Calculated properties

| Formula | Symmetry | System | Theory | Remark | Result |
|---|---|---|---|---|---|
| AgCuNiSn | No. 160 | - | AM05 | - | average DOS within approximately ±0.2 eV of the Fermi level 0.414 states/eV per atom |
| hcp metallic lithium | No. 194 | - | WC | - | average DOS within approximately ±0.2 eV of the Fermi level 0.487 states/eV per atom; average Fermi velocity 7.986 10⁵ m/s |
| Ti2CSn MAX phase | No. 194 | - | SCAN | - | average DOS within approximately ±0.2 eV of the Fermi level 0.427 states/eV per atom |
| ordered Sn0.5Ge0.5 | No. 186 | - | r²SCAN | doubtful | average DOS within approximately ±0.2 eV of the Fermi level 0.016 states/eV per atom |
| SbIn | No. 221 | on the lattice of RhIn | rev-vdW-DF2 | - | average DOS within approximately ±0.2 eV of the Fermi level 0.397 states/eV per atom; average Fermi velocity 16.33 10⁵ m/s |
| AlBAsSb | R3m | +0.75% biaxial strain in the (0001) plane | PW91 | - | average DOS within approximately ±0.2 eV of the Fermi level 0.146 states/eV per atom |
| AgCrSeTe | R3m | - | GGA-PBEsol | - | average DOS within approximately ±0.2 eV of the Fermi level 0.437 states/eV per atom; average Fermi velocity 3.693 10⁵ m/s; spin polarization P close to the Fermi level 97.00 %; largest atomic spin magnetic moment 2.903 μB |
| TiS2 | P-3m1 | - | DFT-LDA | - | average DOS within approximately ±0.2 eV of the Fermi level 0.206 states/eV per atom; average Fermi velocity 3.565 10⁵ m/s |